First-principles data

Ta3WO6 in R3, rhombohedral was studied in DFT-PBEsol, where its cell volume per atom equals 11.2 Å3/atom.

Within DFT-PBEsol, Mg4Ta2Pd3Ir3 in P4/mmm, tetragonal is found to have a cell volume per atom of 15.3 Å3/atom.

SrScAg2Ga2 in P-3m1, trigonal (+1.5% uniaxial strain along [0001]) was studied in r²SCAN-L, where its cell volume per atom equals 22.5 Å3/atom.

Re5Ag3 in Cmm2, orthorhombic was studied in DFT-PBEsol, where its cell volume per atom equals 15.4 Å3/atom.

Within SevenNet-0 (machine-learned potential), RbAuF6 in R-3 (-0.5% biaxial strain in the (0001) plane) is found to have a cell volume per atom of 17.6 Å3/atom.

Within DFT-PBEsol, Sr2BiSbO2S3 in P-1, triclinic (P-1 order with 60% unlike pairs) (remark: doubtful: it relaxed to a cell whose proportions differ from the given one's by over 8%) is found to have a cell volume per atom of 21.7 Å3/atom.

Co2PtMn in Pmmm, orthorhombic was studied in DFT-PBEsol (remark: not the ground state), where its cell volume per atom equals 11.5 Å3/atom.

Ga4Al4AsPSb6 in Cm, monoclinic (at 3 GPa) was studied in DFT-PBEsol, where its cell volume per atom equals 25.8 Å3/atom.